Computed values

monoclinic IrPt5Cu4Te11I4 [C2/m], (001) surface, slab: large
functional: r²SCAN
adsorption energy of H by r2SCAN: -0.32 eV
adsorption energy of S by r2SCAN: -1.11 eV
adsorption energy of H less that of S by r2SCAN: 0.79 eV

tetragonal Ta16Ca7TeO48 [I-42m]
functional: a learned potential, harmonic, on a structure that the potential relaxed and DFT didn't
lowest optical phonon at Γ (negative if imaginary) by a learned potential: -75 cm⁻¹
highest phonon at Γ without the LO shift by a learned potential: 961 cm⁻¹
lowest phonon among the waves that double the cell (negative if imaginary) by a learned potential: -67 cm⁻¹
most imaginary phonon (negative, or 0 if there is none) by a learned potential: -75 cm⁻¹
top of the phonon spectrum by a learned potential: 961 cm⁻¹

tetragonal Al2GaIr4KGe [P4/nmm]
functional: r²SCAN+rVV10
volume: 16.8 Å³/atom

CdZn(NH2)F3 [Pmn21], (100) surface
functional: r²SCAN
surface energy: 0.31 J/m2

triclinic Sn7AuSr8O24 [P-1]
functional: r²SCANh
largest atomic moment: 0.37 μB
magnetisation: 0.00 T
lead of parallel spins over the best other order: -3 meV per magnetic atom

monoclinic In5CuRh6 [C2/m]
functional: PBEsol
volume: 15.6 Å³/atom

tetragonal ZrMg2Ca2Si3O12 [I4_1/acd]
functional: r²SCAN
bulk modulus: 163 GPa

hexagonal Pt2Cr2N [P6_3/mmc]
functional: PBEsol
magnetic moment: 0.00 μB/atom

monoclinic barium bismuth oxide [C2/m]
functional: HSE06
calculated least direct gap: 1.78 eV

tetragonal AgIr2As2Cl [I4/mmm]
functional: r²SCAN
magnetic moment: 0.00 μB/atom

monoclinic TaBa2K3O6 [C2/m]
functional: r²SCAN+rVV10
volume: 17.6 Å³/atom

triclinic V16Zn6GdNaO48 [P1]
functional: r²SCAN
remark: the magnetic order is undecided
largest atomic moment: 6.84 μB
magnetisation: 0.10 T
lead of parallel spins over the best other order: 0.0 meV per magnetic atom